Within DFT-HSE06, Ga_As near the interface of Al2O3-capped, cation-terminated In0.5Ga0.5As(001) (2.6 Å into the In0.5Ga0.5As from interface 1, the upper cation-terminated (001) face of In0.5Ga0.5As against Al2O3, site bonded to 2 Ga + 2 In) (remark: one site in one model; one charge is only metastable; includes a wider rearrangement of the stack; not converged with the cell's size; this method missed its lab check; includes rebonding) is found to have a defect level above the In0.5Ga0.5As VBM for a change of charge from -1 to 0 with atoms frozen in the initial-state geometry of 0.27 eV, a relaxation energy after the vertical transition from charge -1 to 0 of 0.96 eV and a ΔQ between the relaxed geometries of charge states 0 and -1 of 12.6 amu^½ Å.